Crystal  Space group  Method  Result
CaMn2Bi2  P21/m  DFT-r2SCAN  density ρ 7.12 g/cm3; ΔE vs. competing phases 33 meV atom⁻¹; cohesion energy 3.01 eV/atom
La₂GaI₂  P-3m1, #164  r2SCAN+rVV10  ΔEf -1.2 eV/atom
BaFeO2F  C2221  DFT-PBE  ΔEf -2.4 eV/atom
ordered Ga₀.₅Al₀.₅N  Pna2₁, #33  DFT-PBE  calculated Eg (direct) 2.86 eV